DFT results

crystal	space group	functional	CBM effective mass [mₑ]
Bi3Sr6I2Br	#12	WC	0.15
HfAg3NaS4	#215	r2SCAN	0.34